Computed values

Q: What does HSE give for TiTa2Mo5 (I4/mmm, no. 139)?
A: The theoretical band gap is 0.00 eV.

Q: What does ωB97X give for TiRuAl2 (F-43m, no. 216) (under biaxial strain of +2.25% in the (111) plane, other dimensions fixed)?
A: The theoretical band gap is 4.31 eV.

Measurements on unstrained Pb3O4 (red lead, P42/mbc) find a band gap of 2.25 eV.
Task: estimate the r²SCAN result for Pb3O4 (Pbam, no. 55) (+0.5% biaxial strain parallel to (001)).
Answer: theoretical band gap 1.36 eV

Task: estimate the PBEsol+DMFT result for TiFeCoGe (F-43m, no. 216) (in the unit cell of CrFeCoGe).
Answer: theoretical band gap 0.00 eV